First-principles data

We ran LDA+U on the (100) surface of TiGeO4 [Pmn21] (4.4 Å film) (remark: doubtful: it includes the strain energy of another functional's geometry) and found that its surface energy is 2.51 J/m².
We ran GGA-PBE on WC-type tantalum nitride(11-20) surface (8.9 Å film) and found that its density of states within about 0.2 eV of the Fermi level is 0.520 states/eV per atom.
In the lab, CdTe (phase not stated) shows an ionisation energy of 5.78 eV (photothreshold). When hexagonal cadmium telluride(10-10) surface (12.1 Å film) is calculated with HSE, the ionization potential is 5.80 eV.
We ran PW91 on a Nb-for-Ta substitution (Nb_Ta) (next to 4 Mo, 5 Ta and 5 W) in Ta2W2Mo [I4mm] (under +3% of biaxial strain in the (001) plane, 25% Nb) and found that its density of states within about 0.4 eV of the Fermi level is 0.590 states/eV per atom.
We ran r²SCAN on the neutral C interstitial (C_i) in ordered Hf0.5Zr0.5N [R-3m] (28-atom cell) and found that its largest shift of a host atom is 1.422 Å.
We ran PET-MAD-S 1.6 (machine-learned potential) on TaWO3 [Cm] and found that its shear modulus (Hill average) is 112.9 GPa, its Young's modulus (Hill average) is 289.3 GPa, its highest zone-centre vibration of the computed cell is 675.2 cm⁻¹, its Poisson's ratio (Hill average) is 0.282, its longitudinal speed of sound in a polycrystal is 5.492 km/s and its transverse speed of sound in a polycrystal is 3.028 km/s.
When Sb4S3SeTe2 [Pm] is calculated with PBE+D3(BJ), the energy of formation is -0.23 eV per atom.
We ran DFT-LDA on a two-dimensional crystal of monoclinic gallium telluride (2 layers) and found that its hole mass (harmonic mean over directions) is 0.454 m_e.
When a neutral Si-on-Ti antisite (Si_Ti) (site 2 of 3) in NbTi3Si4 [Pmmm] (32-atom cell, from the pure elements) is calculated with GGA-PBEsol, the defect formation energy is 1.23 eV.
When the (11-20) surface of AlBP2 [P3m1] (10.5 Å film) is calculated with HSE06@PBE, the calculated band gap is 1.44 eV.
Experimentally, CdSe (P63mc) has a band gap of 1.7 eV (300 K). When wurtzite cadmium selenide is calculated with GGA-PBEsol, the calculated band gap is 0.41 eV.
When a Na-for-Hf substitution (Na_Hf) in HfTi2N3 [P-3m1] (1 in 4) is calculated with r²SCAN, the density of states within about 0.4 eV of the Fermi level is 0.322 states/eV per atom.
When ordered Zr0.5Ti0.5N [P-6m2] is calculated with optB88-vdW, the density of states within about 0.4 eV of the Fermi level is 0.302 states/eV per atom.
We ran GGA-PBE on TiTaAl4(010) surface [Amm2] (3.9 Å film) and found that its work function is 4.16 eV.
We ran MACE-MPA-0 (machine-learned potential) on aluminum tantalate(110) surface [I4_1md] (6.9 Å film) and found that its surface energy is 1.09 J/m².
We ran r²SCAN on the (11-20) surface of WC-type NbN [P-6m2] (10.4 Å film) and found that its surface energy is 3.18 J/m².
We ran GGA-PBEsol on the (010) surface of LiC [Immm] (12.1 Å film) and found that its mean distance to the nearest neighbour is 1.721 Å, its distance between the film's outermost nuclei is 10.71 Å and its shortest distance between two atoms is 1.256 Å.
When a Mo-for-Ta substitution (Mo_Ta) in Li2TaNbO6 [R-3] (1 in 4) is calculated with GGA-PBE (remark: doubtful), the net spin moment of the cell is 0.333 μB and the largest spin moment on one atom is 0.230 μB.
When the (110) surface of MnV [Pm-3m] (8.0 Å film) is calculated with PET-OMat-S (machine-learned potential), the surface energy is 2.95 J/m².
We ran GGA-PBEsol on ordered W0.5Mo0.5N [Pmm2] and found that its density of states within about 0.2 eV of the Fermi level is 0.517 states/eV per atom, its shear modulus (Hill average) is 182.4 GPa and its Young's modulus (Hill average) is 473.4 GPa.
We ran GGA-PBE on an I-for-Cl substitution (I_Cl) in a sheet of zirconium nitride chloride (1 in 8) (remark: doubtful) and found that its electron affinity is 4.66 eV.
We ran PW91 on D019 Fe3Ga(0001) surface (8.2 Å film) (remark: doubtful: it includes the strain energy of another functional's geometry) and found that its surface energy is 1.74 J/m².
We ran HSE06@PBE on AgMg2GaS4 [Pmn21] and found that its calculated band gap is 3.42 eV.
When a two-dimensional crystal of CdSnS2 [R3m] (1 layer) is calculated with r2SCAN+D3(BJ) (remark: doubtful), the electron affinity is 5.39 eV.
When a neutral O-site vacancy (V_O) (next to 2 Mg and 2 Zn) in ordered Mg0.25Zn0.75O [Amm2] (32-atom cell, from the pure elements) is calculated with MACE-MPA-0 (machine-learned potential), the defect formation energy is 5.29 eV.
We ran rSCAN on a two-dimensional crystal of HfTiN2Cl2 [P2_1/m] (1 layer) and found that its electron affinity is 5.22 eV.
When a neutral In-on-As antisite (In_As) (next to 1 Al and 3 In) in In2Ga2AlAs5 [R3m] (40-atom cell, from the pure elements) is calculated with MACE-MPA-0 (machine-learned potential), the defect formation energy is 1.97 eV.
When a Sn-for-In substitution (Sn_In) in YInN2 [P4/nmm] (1 in 8) is calculated with PW91, the calculated gap between filled and empty levels is 0.000 eV.
We ran GGA-PBEsol on a two-dimensional crystal of Sn4S4TeSe3 (remark: doubtful) and found that its electron affinity is 5.55 eV.
When a neutral Se-site vacancy (V_Se) (site 2 of 3) in a sheet of Al5Ga3Te4Se4 (32-atom cell) is calculated with HSE06@PBE (remark: doubtful), the ionization potential is 5.44 eV.
When W2Mo(010) surface [Cmmm] (14.3 Å film) is calculated with r²SCAN, the work function is 3.93 eV.
When MnAsPO6 [P312] is calculated with GGA-PBEsol, the volume is 9.9 Å³ per atom.